Simulation summary

formula, space group, case, method, remark, result
mercury zinc selenide HgZn₂Se₃, Cc, (010) slab, DFT-r2SCAN, "on (010), C next to Zn, H to Se and Zn", "r2SCAN E_act for CH₄_ads dissociation 2.11 eV; Ea(CH₄(g) dissociative adsorption, r2SCAN) 2.02 eV; r2SCAN transition-state energy for CH₄ dissociation 2.02 eV"
SnIr₂Te₂S(010) surface, Pc, -, DFT-r2SCAN, "on (010), next to Ir", "r2SCAN E_act for CH₄_ads dissociation 0.37 eV; Ea(CH₄(g) dissociative adsorption, r2SCAN) 0.27 eV; r2SCAN transition-state energy for CH₄ dissociation 0.27 eV"
Ta₄MoFe intermetallic, P4/mmm, (110) slab, DFT-r2SCAN, "on (110), C next to Ta, H to Mo and Ta", "r2SCAN E_act for CH₄_ads dissociation 0.54 eV; Ea(CH₄(g) dissociative adsorption, r2SCAN) 0.43 eV; adsorption energy ΔE_ads of CH₄ dissociated into neighboring fragments, calculated with r2SCAN -1.08 eV; r2SCAN transition-state energy for CH₄ dissociation 0.43 eV"
La₁₂CoNi₉Ir₂Al₁₂(10-1) surface, Pm, -, DFT-r2SCAN, "on the La3CoNi2 side of (10−1), C next to Co and La, H to Co", "r2SCAN E_act for CH₄_ads dissociation 0.42 eV; Ea(CH₄(g) dissociative adsorption, r2SCAN) 0.27 eV; r2SCAN transition-state energy for CH₄ dissociation 0.27 eV"
Y₂RuIr intermetallic, P4/mmm, (102) slab, DFT-r2SCAN, "on (102), C next to Ru and Y, H to Ru", "r2SCAN E_act for CH₄_ads dissociation 0.18 eV; Ea(CH₄(g) dissociative adsorption, r2SCAN) 0.05 eV; r2SCAN transition-state energy for CH₄ dissociation 0.05 eV"
calcium nickel copper arsenide Ca₆NiCu₅As₆, Amm2, (231) slab, DFT-r2SCAN, "on the NiCu3As2 side of (231), next to Ni", "r2SCAN E_act for CH₄_ads dissociation 0.59 eV; Ea(CH₄(g) dissociative adsorption, r2SCAN) 0.41 eV; r2SCAN transition-state energy for CH₄ dissociation 0.41 eV"
Sc2CoGa, Amm2, (001) surface, DFT-r2SCAN, "on the second side of (001), C next to Sc, H to Co and Sc", "r2SCAN E_act for CH₄_ads dissociation 0.58 eV; Ea(CH₄(g) dissociative adsorption, r2SCAN) 0.44 eV; r2SCAN transition-state energy for CH₄ dissociation 0.44 eV"
IrIn31Sb32, Cm, (010) surface, DFT-r2SCAN, "on the IrIn15Sb16 side of (010), next to Ir", "r2SCAN E_act for CH₄_ads dissociation 0.26 eV; Ea(CH₄(g) dissociative adsorption, r2SCAN) 0.06 eV; adsorption energy ΔE_ads of CH₄ dissociated into neighboring fragments, calculated with r2SCAN -0.41 eV; r2SCAN transition-state energy for CH₄ dissociation 0.06 eV"
ordered In₀.₁₂₅Ga₀.₈₇₅Sb(110) surface, F-43m, -, DFT-r2SCAN, "on the InGa3Sb4 side of (110), C next to Ga, H to Ga and Sb", "r2SCAN E_act for CH₄_ads dissociation 1.90 eV; Ea(CH₄(g) dissociative adsorption, r2SCAN) 1.82 eV; adsorption energy ΔE_ads of CH₄ dissociated into neighboring fragments, calculated with r2SCAN 0.80 eV; r2SCAN transition-state energy for CH₄ dissociation 1.82 eV"
rubidium sodium arsenide RbNa₂As, Pmmn, (011) slab, DFT-r2SCAN, "on (011), C next to Na and Rb, H to As, Na and Rb", "r2SCAN E_act for CH₄_ads dissociation 1.39 eV; Ea(CH₄(g) dissociative adsorption, r2SCAN) 1.3 eV; r2SCAN transition-state energy for CH₄ dissociation 1.30 eV"
Ba₅Bi₃ intermetallic, P6₃/mcm, (0001) slab, DFT-r2SCAN, "on (0001), next to Ba", "r2SCAN E_act for CH₄_ads dissociation 0.99 eV; Ea(CH₄(g) dissociative adsorption, r2SCAN) 0.86 eV; r2SCAN transition-state energy for CH₄ dissociation 0.86 eV"
Mg₄CrRhV₆O₁₆(10-11) surface, R-3m, -, DFT-r2SCAN, "on (10−11), next to Rh", "r2SCAN E_act for CH₄_ads dissociation 0.23 eV; adsorption energy ΔE_ads of CH₄ dissociated into neighboring fragments, calculated with r2SCAN -0.74 eV"
Li₃IrPd₄Cd₄In₄(001) surface, P4/mmm, -, DFT-r2SCAN, "on the LiPd side of (001), next to Pd", "r2SCAN E_act for CH₄_ads dissociation 1.60 eV; Ea(CH₄(g) dissociative adsorption, r2SCAN) 1.48 eV; r2SCAN transition-state energy for CH₄ dissociation 1.48 eV"